V2GaN MAX phase: theory against experiment

Lattice constant c: calculated: PBE 12.75 Å; r²SCAN 12.73 Å | experiment: 12.93 Å (Cr2AlC type)